Computed values

[DFT-PBE] Sb2SeTe2, neutral Sb-on-Se antisite in a sheet, 35-atom cell (remark: doubtful): electron work function = 4.94 eV
[DFT-PBEsol] MgO (magnesium oxide), slab cut parallel to the (10-10) plane, about 14 Å thick, with copper in place of the outermost magnesium: magnetization M = 0.10 μB/atom
[DFT-r2SCAN] LaHg (P4/mmm), under +3% of biaxial strain in the (001) plane: average DOS within approximately ±0.4 eV of the Fermi level = 1.105 states/eV per atom
[DFT-PBEsol] PtCoO2 (R-3m): average DOS within approximately ±0.4 eV of the Fermi level = 0.231 states/eV per atom